Computed values

- the gas-phase dissociation YCp2H → YCp2 + H: PBE0-D3(BJ)//ωB97X-D3(BJ) (remark: not checked against measurements) BDE(0 K) 3.04 eV
- the gas-phase dissociation AcOnBu → CH3CH2CH2CH2OCO + CH3, parent molecule: butyl acetate: CCSD(T)//ωB97X-D3(BJ) (remark: not checked against measurements) BDE(0 K) 3.99 eV
- gas-phase dissociation In(NH2)(NHtBu)2 → In(NHtBu)2 + NH2: ωB97M-V//ωB97X-D3(BJ) (remark: not checked against measurements) BDE(0 K) 3.09 eV
- gas-phase dissociation SbCl3(NHMe2) → SbCl2(NHMe2) + Cl: B2GP-PLYP-D3(BJ)//ωB97X-D3(BJ) (remark: not checked against measurements) BDE(0 K) 3.47 eV
- the gas-phase dissociation YCl2(NEt2) → YCl(NEt2) + Cl: B2GP-PLYP-D3(BJ)//ωB97X-D3(BJ) (remark: not checked against measurements) BDE(0 K) 5.40 eV
- gas-phase dissociation As(NH2)(OtBu)2 → As(OtBu)2 + NH2: PBE0-D3(BJ)//ωB97X-D3(BJ) (remark: not checked against measurements) BDE(0 K) 2.99 eV
- the gas-phase dissociation RhCp(CO)(thf) → RhCp(CO) + THF, thf: tetrahydrofuran: ωB97M-V//ωB97X-D3(BJ) (remark: not checked against measurements; a ground state's spin is unsure) BDE(0 K) 0.98 eV
- gas-phase dissociation Hf(OMe)4(py) → Hf(OMe)4 + pyridine, py: pyridine: ωB97M-V//ωB97X-D3(BJ) (remark: not checked against measurements) BDE(0 K) 0.67 eV
- Cl atom loss from gaseous TiCl4(AsH3) to form TiCl3(AsH3): CCSD(T)//ωB97X-D3(BJ) (remark: not checked against measurements; some of this molecule's thresholds have a large triples correction) BDE(0 K) 3.44 eV
- gas-phase dissociation BH(iPr)2 → BH(iPr) + iPr: CCSD(T)//ωB97X-D3(BJ) (remark: not checked against measurements) BDE(0 K) 4.17 eV
- gas-phase dissociation Cr(CO)5(SMe2) → Cr(CO)5 + Me2S: r²SCAN-D4//ωB97X-D3(BJ) (remark: not checked against measurements) BDE(0 K) 1.49 eV
- gas-phase dissociation GeCl3(OMe) → GeCl3 + OCH3: CCSD(T)//ωB97X-D3(BJ) (remark: not checked against measurements) BDE(0 K) 3.82 eV
- gas-phase dissociation NbF5(NHMe2) → NbF4(NHMe2) + F: r²SCAN-D4//ωB97X-D3(BJ) (remark: not checked against measurements) BDE(0 K) 5.71 eV
- the gas-phase dissociation As(NEtMe)2(OH) → As(NEtMe)2 + OH: PBE0-D3(BJ)//ωB97X-D3(BJ) (remark: not checked against measurements) BDE(0 K) 3.53 eV
- gas-phase dissociation MoO2(OiPr) → MoO(OiPr) + O: CCSD(T)//ωB97X-D3(BJ) (remark: not checked against measurements; some of this molecule's thresholds have a large triples correction) BDE(0 K) 6.45 eV
- gas-phase dissociation FeCp(OH) → FeCp + OH: CCSD(T)//ωB97X-D3(BJ) (remark: not checked against measurements; a ground state's spin is unsure) BDE(0 K) 4.57 eV